HSE06 gives Ag6Zn in C2/m a calculated band gap of 0.00 eV. MS2 gives Sr2AgAs in Fm-3m a volume of 28.0 Å³ per atom. rev-vdW-DF2 predicts that inverse spinel zinc orthostannate in Imma has a volume of 12.1 Å³ per atom. PET-OMat-S (machine-learned potential) gives Sn2CuIn in P4/mmm a lowest optical phonon at the zone centre (negative if imaginary) of -52.73 cm⁻¹. PBEsol gives LaPt2Ga in R-3m a volume of 20.3 Å³ per atom. r²SCAN gives Y2TeS in R-3m a density of states within about 0.2 eV of the Fermi level of 0.332 states/eV per atom, a mean Fermi velocity of 3.775 10⁵ m/s, a Drude plasma energy (mean over directions) of 2.224 eV, a Drude plasma energy (in the basal plane) of 2.591 eV, a resistivity times mean free path, ρλ (mean over directions) of 47.40 10⁻¹⁶ Ω m² and a resistivity times mean free path, ρλ (in the basal plane) of 35.55 10⁻¹⁶ Ω m². r²SCAN predicts that tetragonal lead titanate ((110) biaxial strain, ε = +4.5%) has a lattice constant a of 3.921 Å, a density of 7.207 g/cm³, a mean distance to the nearest neighbour of 1.999 Å, a shortest distance from Pb to its first shell of neighbours of 2.488 Å, a longest distance from Pb to its first shell of neighbours of 2.973 Å and a strain normal to the (110) plane of -1.898 %. In experiments on unstrained PbTiO3 (P4mm), a = 3.896 Å (perovskite cell, c/a 1.063) and the density is 7.9 g/cm³ (single crystal). PBEsol predicts that Ti6Nb4CoPd in I4/mmm ((110) biaxial strain, ε = +1%) (remark: without LO-TO splitting) has a top optical phonon of 267 cm⁻¹.